Calculations on a neutral Pd vacancy in Y4Rh3Pd (P4/mmm) (32-atom cell) with r²SCAN+SOC yield a DOS near E_F (about ±0.4 eV) of 0.498 states/eV per atom.

Calculations on YNbSi (P4/nmm) with PET-OMat-S (machine-learned potential) (remark: without LO-TO splitting) yield a highest phonon wavenumber at q = 0 (without LO–TO splitting) of 298 cm⁻¹.